polar orthorhombic (Pca21) Hf0.5Zr0.5O2 with Zn on 3.12% of the cation sites and compensating vacancies on 1.56% of the O sites, (111) film at -2% biaxial strain, one quasi-random Zr16Hf15ZnO63 cell, uniform polarization reversal through the tetragonal structure; r2SCAN (remark: not checked against measurements; the tetragonal structure is distorted); polarization switching barrier 44.1 meV per formula unit; end-point energy difference of the switching path (final minus initial) at fixed dopant arrangement 13.4 meV per formula unit; Ps along c (ΔP/2) 50.7 μC/cm²
polar orthorhombic (Pca21) HfO₂ with Sc on 12.5% of the cation sites and compensating vacancies on 3.12% of the O sites, biaxially strained (+2%) (111) film, single Hf₂₈Sc₄O₆₂ SQS, coherent polarization reversal, O-crossing path through Pbcm (cation planes traversed); LDA (remark: not checked against measurements); polarization switching barrier 161.4 meV per formula unit; end-point energy difference of the switching path (final minus initial) at fixed dopant arrangement 1.8 meV per formula unit; Ps along c (ΔP/2) 67.3 μC/cm²
polar orthorhombic (Pca21) Hf₀.₅Zr₀.₅O₂ with Mg on 6.25% of the cation sites and compensating vacancies on 3.12% of the O sites, (001) film biaxially strained by 0%, one Hf₁₅Zr₁₅Mg₂O₆₂ SQS, P reversal in 32 f.u., lowest path found, path unconstrained; r2SCAN+rVV10 (remark: not checked against measurements); polarization switching barrier 28.3 meV per formula unit
w-AlN:(Ca,O) with Ca substituting 2.08% of cations and O substituting 2.08% of anions, zero external stress, single Al₄₇CaN₄₇O SQS cell, concerted ferroelectric switching via layered hexagonal geometry; r2SCAN (remark: not checked against measurements); polarization switching barrier 227.6 meV per formula unit; end-point energy difference of the switching path (final minus initial) at fixed dopant arrangement 0.0 meV per formula unit; Ps along c (ΔP/2) 131.8 μC/cm²
polar orthorhombic (Pca21) Hf₀.₅Zr₀.₅O₂ with Li on 6.25% of the cation sites and compensating vacancies on 4.69% of the O sites, zero external stress, single Hf₁₅Zr₁₅Li₂O₆₁ SQS cell, lowest-lying free (unconstrained) switching path found, 32-f.u. cell; r2SCAN (remark: not checked against measurements; the polar phase is strongly distorted); polarization switching barrier 11.4 meV per formula unit
polar Pca2₁ phase of Hf₀.₅Zr₀.₅O₂ with 3.12 cat.% Mg and 6.25 cat.% Ta, unstressed, one Zr₁₅Hf₁₄Ta₂MgO₆₄ SQS, uniform polarization inversion, polar → tetragonal → reversed polar; r2SCAN (remark: not checked against measurements); polarization switching barrier 56.7 meV per formula unit; end-point energy difference of the switching path (final minus initial) at fixed dopant arrangement -1.2 meV per formula unit; Ps along c (ΔP/2) 51.6 μC/cm²
polar orthorhombic (Pca21) HfO₂ with Gd on 12.5% of the cation sites and compensating vacancies on 3.12% of the O sites, biaxially strained (0%) (001) film, single Hf₂₈Gd₄O₆₂ SQS, coherent polarization reversal, O-crossing path through Pbcm (cation planes traversed); r2SCAN+rVV10 (remark: not checked against measurements); polarization switching barrier 179.6 meV per formula unit; end-point energy difference of the switching path (final minus initial) at fixed dopant arrangement 26.7 meV per formula unit; Ps along c (ΔP/2) 69.3 μC/cm²
polar orthorhombic HfO₂ (space group 29) with a cation-site Sn fraction of 6.25%, biaxially strained (+2%) (111) film, single Hf₃₀Sn₂O₆₄ SQS, coherent polarization reversal, O-crossing path through Pbcm (cation planes traversed); HSE06 on r2SCAN+rVV10 geometries (remark: not checked against measurements); polarization switching barrier 218.7 meV per formula unit
wurtzite AlN alloyed with Zn and Mo at 25% and 8.33% of the cation sites, respectively, zero external stress, single Al₃₂Zn₁₂Mo₄N₄₈ SQS cell, lowest-lying free (unconstrained) switching path found, 48-f.u. cell; r2SCAN+rVV10 (remark: not checked against measurements; an electronic state is unsure; a structure has almost no gap, so the k-mesh may be too coarse); polarization switching barrier 89.5 meV per formula unit
polar orthorhombic (Pca21) ZrO₂ with Sc on 12.5% of the cation sites and compensating vacancies on 3.12% of the O sites, film orientation (111), biaxial strain 0%, one Zr₂₈Sc₄O₆₂ SQS, switching path: uniform, via tetragonal; HSE06 on r2SCAN+rVV10 geometries (remark: not checked against measurements; the polar phase is strongly distorted); polarization switching barrier 12.1 meV per formula unit
wurtzite GaN alloyed with Zn and Ge at 16.7% and 16.7% of the cation sites, respectively, zero external stress, single Ga₃₂Zn₈Ge₈N₄₈ SQS cell, lowest-lying free (unconstrained) switching path found, 48-f.u. cell; r2SCAN+rVV10 (remark: not checked against measurements); polarization switching barrier 108.2 meV per formula unit
polar orthorhombic (Pca21) HfO₂ with La on 6.25% of the cation sites and compensating vacancies on 1.56% of the O sites, (001) film biaxially strained by +2%, one Hf₃₀La₂O₆₃ SQS, P reversal in 32 f.u., lowest path found, path unconstrained; HSE06 on r2SCAN+rVV10 geometries (remark: not checked against measurements); polarization switching barrier 39.0 meV per formula unit
polar orthorhombic (Pca21) ZrO₂ with Sr on 6.25% of the cation sites and compensating vacancies on 3.12% of the O sites, (001) film biaxially strained by -2%, one Zr₃₀Sr₂O₆₂ SQS, P reversal in 32 f.u., lowest path found, path unconstrained; LDA (remark: not checked against measurements; the path passes a structure below both polar states); polarization switching barrier 11.9 meV per formula unit
orthorhombic Pca2₁ Hf₀.₅Zr₀.₅O₂, biaxially strained (-3%) (101) film, single Hf₁₆Zr₁₆O₆₄ SQS, coherent polarization reversal, O-crossing path through Pbcm (cation planes traversed); HSE06 on r2SCAN+rVV10 geometries (remark: not checked against measurements); polarization switching barrier 142.0 meV per formula unit
wurtzite AlN alloyed with Ca and Zr at 8.33% and 8.33% of the cation sites, respectively, (0001) film biaxially strained by +1%, one Al₄₀Ca₄Zr₄N₄₈ SQS, P reversal in 48 f.u., lowest path found, path unconstrained; HSE06 on r2SCAN+rVV10 geometries (remark: not checked against measurements); polarization switching barrier 64.3 meV per formula unit
polar orthorhombic (Pca21) Hf₀.₅Zr₀.₅O₂ with Mg on 3.12% of the cation sites and compensating vacancies on 1.56% of the O sites, film orientation (001), biaxial strain +1%, one Zr₁₆Hf₁₅MgO₆₃ SQS, switching path: uniform, via tetragonal; r2SCAN+rVV10 (remark: not checked against measurements); polarization switching barrier 49.2 meV per formula unit; end-point energy difference of the switching path (final minus initial) at fixed dopant arrangement 9.9 meV per formula unit; Ps along c (ΔP/2) 46.4 μC/cm²
polar orthorhombic ZrO₂ (space group 29) with a cation-site Ce fraction of 12.5%, biaxially strained (+2%) (001) film, single Zr₂₈Ce₄O₆₄ SQS, coherent polarization reversal, O-crossing path through Pbcm (cation planes traversed); r2SCAN+rVV10 (remark: not checked against measurements); polarization switching barrier 137.1 meV per formula unit; end-point energy difference of the switching path (final minus initial) at fixed dopant arrangement -0.2 meV per formula unit; Ps along c (ΔP/2) 73.5 μC/cm²
polar orthorhombic (Pca21) ZrO2 with Sc on 6.25% of the cation sites and W on 3.12% of the cation sites, stress-free, one quasi-random Zr29Sc2WO64 cell, uniform polarization reversal with oxygen crossing the cation planes, through Pbcm; HSE06 on r2SCAN+rVV10 geometries (remark: not checked against measurements); polarization switching barrier 163.6 meV per formula unit
wurtzite GaN alloyed with Zn and Hf at 16.7% and 16.7% of the cation sites, respectively, (0001) film biaxially strained by 0%, one Ga₃₂Zn₈Hf₈N₄₈ SQS, P reversal in 48 f.u., lowest path found, path unconstrained; PBEsol (remark: not checked against measurements); polarization switching barrier 90.6 meV per formula unit
wurtzite AlN alloyed with Zn and Zr at 8.33% and 8.33% of the cation sites, respectively, uniform switching path through layered-hexagonal, (0001) film, ε_biax = 0%, one quasirandom Al₄₀Zn₄Zr₄N₄₈ cell; PBEsol (remark: not checked against measurements); polarization switching barrier 321.6 meV per formula unit; end-point energy difference of the switching path (final minus initial) at fixed dopant arrangement 0.6 meV per formula unit; Ps along c (ΔP/2) 124.0 μC/cm²
hafnium-doped wurtzite ZnO (2.08% of the cation sites) with 2.08% compensating cation vacancies, zero external stress, single Zn₄₆HfO₄₈ SQS cell, concerted ferroelectric switching via layered hexagonal geometry; r2SCAN (remark: not checked against measurements); polarization switching barrier 86.6 meV per formula unit; end-point energy difference of the switching path (final minus initial) at fixed dopant arrangement 0.0 meV per formula unit; Ps along c (ΔP/2) 79.8 μC/cm²
wurtzite GaN alloyed with Mg and Sn at 25% and 25% of the cation sites, respectively, zero external stress, single Ga₂₄Mg₁₂Sn₁₂N₄₈ SQS cell, lowest-lying free (unconstrained) switching path found, 48-f.u. cell; PBEsol (remark: not checked against measurements); polarization switching barrier 87.5 meV per formula unit
wurtzite GaN alloyed with Ca and Sn at 25% and 25% of the cation sites, respectively, zero external stress, single Ga₂₄Ca₁₂Sn₁₂N₄₈ SQS cell, concerted ferroelectric switching via layered hexagonal geometry; r2SCAN+rVV10 (remark: not checked against measurements); polarization switching barrier 230.8 meV per formula unit; end-point energy difference of the switching path (final minus initial) at fixed dopant arrangement 1.1 meV per formula unit; Ps along c (ΔP/2) 109.3 μC/cm²
polar orthorhombic (Pca21) HfO₂ with Be on 3.12% of the cation sites and compensating vacancies on 1.56% of the O sites, biaxially strained (0%) (111) film, single Hf₃₁BeO₆₃ SQS, coherent polarization reversal, O-crossing path through Pbcm (cation planes traversed); r2SCAN (remark: not checked against measurements); polarization switching barrier 190.2 meV per formula unit; end-point energy difference of the switching path (final minus initial) at fixed dopant arrangement 15.8 meV per formula unit; Ps along c (ΔP/2) 71.5 μC/cm²
lanthanum-doped wurtzite ZnO (12.5% of the cation sites) with 6.25% compensating cation vacancies, zero external stress, single Zn₃₉La₆O₄₈ SQS cell, concerted ferroelectric switching via layered hexagonal geometry; r2SCAN (remark: not checked against measurements); polarization switching barrier 148.3 meV per formula unit; end-point energy difference of the switching path (final minus initial) at fixed dopant arrangement 24.3 meV per formula unit; Ps along c (ΔP/2) 82.5 μC/cm²
cerium-doped wurtzite ZnO (4.17% of the cation sites) with 4.17% compensating cation vacancies, zero external stress, single Zn₄₄Ce₂O₄₈ SQS cell, lowest-lying free (unconstrained) switching path found, 48-f.u. cell; r2SCAN+rVV10 (remark: not checked against measurements); polarization switching barrier 61.1 meV per formula unit
wurtzite ZnS with 33.3% Mg on the cation sublattice, zero external stress, single Zn₃₂Mg₁₆S₄₈ SQS cell, concerted ferroelectric switching via layered hexagonal geometry; r2SCAN (remark: not checked against measurements); polarization switching barrier 259.8 meV per formula unit; end-point energy difference of the switching path (final minus initial) at fixed dopant arrangement 0.1 meV per formula unit
wurtzite GaN with Mg on 16.7% of the cation sites and Ti on 16.7% of the cation sites, (0001) film at 0% biaxial strain, one quasi-random Ga32Mg8Ti8N48 cell, uniform polarization reversal through the layered hexagonal structure; HSE06 on r2SCAN+rVV10 geometries (remark: not checked against measurements); polarization switching barrier 382.3 meV per formula unit
polar orthorhombic (Pca21) ZrO2 with N on 1.56% of the anion sites and F on 1.56% of the anion sites, stress-free, Zr32O62NF cell, uniform polarization reversal with the polar and spacer layers swapping roles; HSE06 on r2SCAN+rVV10 geometries (remark: not checked against measurements); polarization switching barrier 52.8 meV per formula unit
polar orthorhombic (Pca21) ZrO₂ with Y on 12.5% of the cation sites and compensating vacancies on 3.12% of the O sites, (001) film biaxially strained by +2%, one Zr₂₈Y₄O₆₂ SQS, P reversal in 32 f.u., lowest path found, path unconstrained; r2SCAN+rVV10 (remark: not checked against measurements; a more distorted form of the stress-free polar phase is lower); polarization switching barrier 15.4 meV per formula unit
polar Pca2₁ phase of ZrO₂ with 6.25 cat.% Nb and N on 3.12% of anion sites, zero stress, single Zr₃₀Nb₂O₆₂N₂ SQS cell, homogeneous polarization switching with polar and spacer layers interchanged; r2SCAN (remark: not checked against measurements; another path to the same state is lower); polarization switching barrier 66.4 meV per formula unit
polar Pca2₁ phase of Hf₀.₅Zr₀.₅O₂ with 12.5 cat.% Ta and N on 6.25% of anion sites, zero external stress, single Hf₁₄Zr₁₄Ta₄O₆₀N₄ SQS cell, lowest-lying free (unconstrained) switching path found, 32-f.u. cell; PBEsol (remark: not checked against measurements); polarization switching barrier 54.1 meV per formula unit